V₂Co₉Zn [#123] by r²SCAN => occupation n_3d per V atom 3.9, mean energy of the filled vanadium 3d states measured from the Fermi level -2.83 eV, occupation n_3d per Co atom 7.8, mean energy of the filled cobalt 3d states measured from the Fermi level -2.62 eV, occupation n_3d per Zn atom 9.9, mean energy of the filled zinc 3d states measured from the Fermi level -7.78 eV
RbNa₂BiF₆ [#146] by r²SCAN => occupation n_4p per Rb atom 6.0, band center ε_4p − E_VBM of occupied Rb states -7.79 eV, occupation n_6s per Bi atom 1.8, band center ε_6s − E_VBM of occupied Bi states -7.09 eV, occupation n_6p per Bi atom 1.0, band center ε_6p − E_VBM of occupied Bi states -3.41 eV
kermesite (Sb2OS2) [P-1] by r2SCAN+rVV10 => occupation n_5s per Sb atom 1.7, band center ε_5s − E_VBM of occupied Sb states -7.46 eV, occupation n_5p per Sb atom 1.9, band center ε_5p − E_VBM of occupied Sb states -3.42 eV, occupation n_2p per O atom 5.0, band center ε_2p − E_VBM of occupied O states -3.79 eV
Ca₃FeAlSi₃O₁₂ [#206] by r2SCAN+U => occupation n_3d per Fe atom 5.6, band center ε_3d − E_VBM of occupied Fe states -5.47 eV, occupation n_3p per Al atom 0.7, band center ε_3p − E_VBM of occupied Al states -4.38 eV, occupation n_3p per Si atom 0.9, band center ε_3p − E_VBM of occupied Si states -4.13 eV
C₂₄H₃₁KN₄O₁₆ [#2] by r2SCAN+rVV10 => occupation n_3p per K atom 6.0, band center ε_3p − E_VBM of occupied K states -11.27 eV, occupation n_2p per C atom 2.7, band center ε_2p − E_VBM of occupied C states -5.07 eV, occupation n_2p per O atom 4.4, band center ε_2p − E_VBM of occupied O states -3.54 eV
Fe₂Cr₃O₁₂ [#2] by r2SCAN+U => occupation n_3d per Fe atom 5.6, band center ε_3d − E_VBM of occupied Fe states -5.64 eV, occupation n_3d per Cr atom 3.9, band center ε_3d − E_VBM of occupied Cr states -3.77 eV, occupation n_2p per O atom 4.7, band center ε_2p − E_VBM of occupied O states -2.42 eV
Ca₃In₂Si₃O₁₂ garnet by r²SCAN => occupation n_2p per O atom 5.2, band center ε_2p − E_VBM of occupied O states -2.03 eV
Cs₄V₂O₃(SO₄)₄ [#2] by r²SCAN => occupation n_2p per O atom 4.8, band center ε_2p − E_VBM of occupied O states -2.78 eV
Ca₂AlTiO₆ [#14] by r²SCAN => occupation n_3p per Al atom 0.6, mean energy of the filled aluminum 3p states measured from the Fermi level -3.77 eV, occupation n_3d per Ti atom 2.0, mean energy of the filled titanium 3d states measured from the Fermi level -3.18 eV, occupation n_2p per O atom 5.1, mean energy of the filled oxygen 2p states measured from the Fermi level -2.15 eV
LiPdIn₂ [#225] by r²SCAN => occupation n_4d per Pd atom 9.3, mean energy of the filled palladium 4d states measured from the Fermi level -3.54 eV, occupation n_5s per In atom 1.1, mean energy of the filled indium 5s states measured from the Fermi level -6.27 eV, occupation n_5p per In atom 2.3, mean energy of the filled indium 5p states measured from the Fermi level -3.37 eV
La₄Ir₃Ga₁₆ [#123] by r²SCAN => occupation n_5d per La atom 2.5, mean energy of the filled lanthanum 5d states measured from the Fermi level -2.69 eV, occupation n_4f per La atom 0.2, mean energy of the filled lanthanum 4f states measured from the Fermi level -1.55 eV, occupation n_5d per Ir atom 8.0, mean energy of the filled iridium 5d states measured from the Fermi level -2.96 eV
NaBa₃SbO₆ [#167] by r²SCAN => occupation n_5p per Ba atom 5.9, band center ε_5p − E_VBM of occupied Ba states -10.59 eV, occupation n_5s per Sb atom 0.7, band center ε_5s − E_VBM of occupied Sb states -6.78 eV, occupation n_5p per Sb atom 1.1, band center ε_5p − E_VBM of occupied Sb states -3.49 eV
MgAu₅In₂ [#139] by r²SCAN => occupation n_5d per Au atom 9.7, mean energy of the filled gold 5d states measured from the Fermi level -4.92 eV, occupation n_5s per In atom 1.2, mean energy of the filled indium 5s states measured from the Fermi level -6.17 eV, occupation n_5p per In atom 2.4, mean energy of the filled indium 5p states measured from the Fermi level -4.40 eV
Y2PtCu3Al4 [P-4m2] by r²SCAN => occupation n_4d per Y atom 2.1, mean energy of the filled yttrium 4d states measured from the Fermi level -2.21 eV, occupation n_5d per Pt atom 9.1, mean energy of the filled platinum 5d states measured from the Fermi level -3.93 eV, occupation n_3d per Cu atom 9.7, mean energy of the filled copper 3d states measured from the Fermi level -3.57 eV
Pt2In14Ga3O8F15 [R-3] by r²SCAN => occupation n_2p per F atom 5.5, band center ε_2p − E_VBM of occupied F states -4.57 eV
Ta3B4 [Immm] by r²SCAN => occupation n_5d per Ta atom 4.0, mean energy of the filled tantalum 5d states measured from the Fermi level -4.14 eV, occupation n_2p per B atom 2.5, mean energy of the filled boron 2p states measured from the Fermi level -5.86 eV